Calculated properties

Ru<sub>3</sub>Co<sub>2</sub>Sc<sub>6</sub> in No. 71 by SOGGA => density of states within about 0.4 eV of the Fermi level 0.710 states/eV per atom
CI<sub>3</sub>F<sub>3</sub>Si in No. 12, pressurized to 3 GPa by DFT-LDA => mean electron mass 0.93 m_e
InCuSi<sub>2</sub>O<sub>6</sub> in No. 146, (0001) in-plane biaxial strain of -0.5% by hybrid DFT (HSE06) => strain normal to the (0001) plane 0.331 %
Fe<sub>2</sub>NpSi<sub>2</sub> in No. 139, (001) in-plane biaxial strain of +1.5% by MACE-MPA-0 (machine-learned potential) (remark: without LO-TO splitting) => top optical phonon 362 cm-1